At the PBE+U level, Cu4V2O7 (C222_1) shows a largest spin moment on one atom of 0.000 μB.

According to HSEsol, β-MoSi2 (P6222) (+1% biaxial strain in the (0001) plane) has a calculated smallest direct gap of 1.004 eV.